r2SCAN run on Si on Ga's site with added H near the interface of Al2O3 on GaN(0001), depth 0.9 Å in the GaN, Ga-polar (0001) face against Al2O3, interface 1 (remark: one site in one model; the passivant doesn't stay bonded at the defect; not checked against measurements) finished: H passivation (binding) energy vs. interstitial H at 5.1 Å depth in GaN, EF − E_VBM = 0 in GaN, positive if bound = 0.85 eV, binding energy (positive if bound) relative to interstitial H 5.1 Å into the GaN, Fermi level at mid-gap of GaN = 0.85 eV
harmonic transition-state theory on RPBE//rev-vdW-DF2 run on AlCl3* → AlCl2* + Cl* on Ti-precovered, Al-terminated Al3Ti(110) (17.9 Ti/nm²), slab cell with a surface area of 1.4 nm² (remark: the surface itself rearranges; the program warned about an electronic state; may be too fast, as any rise to the separated fragments isn't counted) finished: log10 of the reactive sticking coefficient at 300 °C = 0.0